With DD-PBE0 on HSE06 geometries, we obtain for an O-for-C substitution (O(C)) in 4H-silicon carbide (4H polytype, charge +1, spin 1/2, on the hexagonal site of C, about Cs symmetry, nucleus: Si with 4 C at 1.87 to 1.89 Å, 2.89 Å from the atom with the most spin, mean of 2 alike) a spin density integrated over the atom's Voronoi cell of 0.028 electrons.
Calculations on a C–F defect pair (C(Si)–F(i)) in diamond cubic silicon (charge 0, spin 1/2, about Cs symmetry, nucleus: Si with 4 Si at 2.35 to 2.39 Å, 5.14 Å from the atom with the most spin) with r²SCAN on HSE06 geometries (remark: this charge is never the stable one; probably depends on the cell's size; the isotropic part lacks core polarization) yield a ²⁹Si isotropic hyperfine coupling constant of -48.4 MHz and an axial component b of the ²⁹Si hyperfine tensor (A∥ = a + 2b) of -1.77 MHz.